DFT results

r2SCAN with the gap of HSE06, with independent particles gives monoclinic BiCuO₂ in No. 11 a highest principal refractive index at 633 nm of 2.74.

r2SCAN with the gap of HSE06, with independent particles predicts that LaAgOTe in P4/nmm has a highest principal refractive index at 633 nm of 2.98.